First-principles data

When ThMn12B6 (C2/m, #12) is calculated with r2SCAN, the formation energy from the elements is -0.2 eV/atom. When BaFeCrF7 (C2, #5) is calculated with r2SCAN, the formation energy from the elements is -3.3 eV/atom. We ran r2SCAN on PdPtTeO6 (P312, #149) and found that its formation energy from the elements is -0.7 eV/atom. When LuCu3ZnS4 (Cc, #9) is calculated with r2SCAN, the formation energy from the elements is -0.9 eV/atom.